Simulation summary

| Compound | System | Method | Remark | Vertical ionization energy [eV] | Adiabatic ionization energy [eV] | Vertical electron affinity [eV] | Adiabatic electron affinity [eV] |
|---|---|---|---|---|---|---|---|
| gaseous Ti(OiPr) | name: isopropoxotitanium | PBE0-D3(BJ)//ωB97X-D3(BJ) | not checked against measurements; a ground state's spin is unsure | 6.22 | 5.96 | 0.57 | 0.62 |